Calculated properties

[r2SCAN] AlAs [F-43m], Si on As's site at the As core of the 30° Shockley partial, Burgers vector 1/6⟨112⟩, line along ⟨110⟩, glide plane (111), core structure: glide set, with its core atoms paired along the line, one defect per 16.1 Å of line: distance from Si to its nearest atom (in the bulk, charge -1) = 2.40 Å, Löwdin charge of Si (in the bulk, charge -1) = -0.43 e
[r2SCAN] AsGa [F-43m, No. 216], substitutional Si on the Ga site at the As-core undissociated 60° dislocation, Burgers vector 1/2⟨110⟩, line along ⟨110⟩, glide plane (111), core structure: glide set, with a 5/7 ring and a single period, one defect per 16.0 Å of line: distance from Si to its nearest atom (in the bulk, charge +1) = 2.40 Å, Löwdin charge of Si (in the bulk, charge +1) = 0.38 e
[r2SCAN] GaSb [F-43m, No. 216], Si substituting for Ga at the Ga core of a 30° Shockley partial, Burgers vector 1/6⟨112⟩, line along ⟨110⟩, glide plane (111), core structure: glide set, with its core atoms paired along the line, one defect per 17.3 Å of line: distance from Si to its nearest atom (at the core, charge +1) = 2.53 Å, Löwdin charge of Si (at the core, charge +1) = 0.01 e, distance of its best site from the core's centre (charge +1) = 0.6 Å, excess Voronoi volume of its best site in the clean core (charge +1) = -4.7 %